First-principles data

Task: estimate the r2SCAN result for Sr2ZnO3 (space group Immm).
Answer: atomic volume 14.7 Å³ per atom

Task: estimate the HSE06 result for Na4Br3Cl (space group Pm-3m) (remark: doubtful: it includes the strain energy of another functional's geometry).
Answer: ΔH_mix relative to NaBr (Fm-3m) and NaCl (Fm-3m) 8.249 meV/atom

Task: estimate the MS-PBEl result for AlB (space group R3m).
Answer: DOS near E_F (about ±0.2 eV) 0.193 states/eV per atom and average Fermi velocity 11.94 10⁵ m/s

Task: estimate the MACE-MPA-0+D3(BJ) (machine-learned potential) result for CsRb3Au2Bi2 (space group Pm).
Answer: Debye temperature derived from elastic moduli 97.15 K

Q: What does r²SCAN+SOC give for ScTiV2P2 (space group I4mm)?
A: The enthalpy of formation is -1.17 eV/atom.

Task: estimate the PET-MAD-S 1.6+D3(BJ) (machine-learned potential) result for Mg6S5 (space group C2/m).
Answer: K_0 75 GPa

Task: estimate the rVV10 result for orthorhombic Sb2Se3 (space group Pnma) (-3% biaxial strain in the (010) plane).
Answer: direction-averaged in-plane stress σ_ip (positive for tension) -1.586 GPa

Task: estimate the r2SCAN result for SrCoAl6 (space group P4/mmm).
Answer: lattice parameter along the a axis 4.209 Å, c-axis lattice parameter 8.538 Å, crystal density 3.387 g/cm³ and average nearest-neighbor distance ⟨d_NN⟩ 2.598 Å

Task: estimate the LDA result for Ba2SrCaSe4 (space group Cmmm).
Answer: K_0 48 GPa

Q: What does HSE12s give for tetragonal calcium tungsten oxide?
A: The calculated band gap E_g is 5.77 eV.

Q: What does r2SCAN give for TaVPt6 (space group Cmmm) (under biaxial strain of +1.6% in the (001) plane)?
A: The DOS near E_F (about ±0.2 eV) is 0.573 states/eV per atom, the DOS spin polarization near E_F is 29.83 %, the highest spin moment of any atom is 1.575 μB, the total energy per atom referenced to zero strain is 12.08 meV/atom and the direction-averaged in-plane stress σ_ip (positive for tension) is 7.731 GPa.

Q: What does r2SCAN give for Nb2Mn3Sn (space group R-3m) (same cell size and shape as Nb2Mn3Ge)?
A: The magnetization M is 0.76 μB/atom.

Task: estimate the r2SCAN result for In3Ga2As5 (space group I-4m2).
Answer: crystal density 5.458 g/cm³, average nearest-neighbor distance ⟨d_NN⟩ 2.544 Å, lattice parameter along the a axis 4.189 Å, c-axis lattice parameter 29.77 Å and average distance from the As site to its 4 nearest neighbors 2.571 Å

Task: estimate the r2SCAN result for Cd4PbS3Te2 (space group R3m) (same cell size and shape as Cd4HgS3Te2) (remark: without LO-TO splitting).
Answer: highest Γ-point phonon frequency 309 cm^-1

Task: estimate the PBEsol result for AuB3 (space group P-6m2).
Answer: DOS near E_F (about ±0.2 eV) 0.050 states/eV per atom, ħω_p (directional average) 3.646 eV, Drude plasma frequency for light polarized in the basal plane 3.486 eV, free-carrier plasma energy in the c direction 3.949 eV, product of resistivity and electron mean free path, averaged over directions 35.98 10⁻¹⁶ Ω m² and resistivity–mean free path product in the basal plane 39.57 10⁻¹⁶ Ω m²

Task: estimate the SevenNet-l3i5 (machine-learned potential) result for CsMg4SbBi2 (space group P4/mmm).
Answer: K_0 15 GPa

Task: estimate the MACE-MPA-0 (machine-learned potential) result for TiCuAl (space group P6_3/mmc).
Answer: atomic volume 14.7 Å³ per atom

Task: estimate the TM result for YGaO2S (space group P4mm).
Answer: electron band mass 0.26 m_0

Task: estimate the AFQMC result for beryllium telluride (space group F-43m).
Answer: K_0 62 GPa
As measured, it has a bulk modulus of 66.8 GPa.

Task: estimate the PBEsol result for YZrSnC (space group P-6m2).
Answer: atomic volume 19.4 Å³ per atom

Q: What does rSCAN give for HfZnAl2 (space group I4/mmm)?
A: The DOS near E_F (about ±0.2 eV) is 0.601 states/eV per atom and the average Fermi velocity is 5.367 10⁵ m/s.

Q: What does SevenNet-l3i5 (machine-learned potential) give for YCoSi (space group P4/nmm)?
A: The K_0 is 88 GPa.

Task: estimate the PET-OMat-S (machine-learned potential) result for PbCdTe2 (space group Pmc2_1).
Answer: atomic volume 41.2 Å³ per atom

Task: estimate the r2SCAN result for Ba4SiGe3O12 (space group P1).
Answer: total (electronic + ionic) dielectric constant 11.5